We ran r2SCAN+U on Cr2MnLi2F10 [P4_2nm, No. 102] and found that its mass density is 3.62 g/cc and its decomposition energy (negative if stable) is 12 meV atom⁻¹.